| Compound | System | Theory | Remark | Most stable charge state for E$_F$ at the valence band maximum of monolayer WS$_2$ [e] | Stable charge state with the Fermi level at the conduction band minimum of monolayer WS$_2$ [e] |
|---|---|---|---|---|---|
| S on O's site near the interface of amorphous HfO2 on monolayer WS2 | 0.7 Å into the amorphous HfO2 from interface 1, at a site bonded to 2 Hf | r2SCAN+rVV10 | one site in one model; shallow levels aren't counted | 2 | 0.00 |